DFT results

compound  space group  theory  result
V5Co  Cmmm  r²SCAN  nearest neighbours (V–Co) 2.49 Å; nearest neighbours (V–V) 2.52 Å
Cu12As4S13 tennantite  -  r²SCAN  magnetic moment 0.06 μB per atom
CsRbCN2  Cm  r²SCAN  mean Bader basin volume (Cs) 35.3 Å³; mean Bader basin volume (Rb) 27.7 Å³; mean Bader basin volume (C) 7.2 Å³; mean Bader basin volume (N) 21.4 Å³
Y3CrGa3Ge2  P-62m  r²SCAN  bulk modulus 83 GPa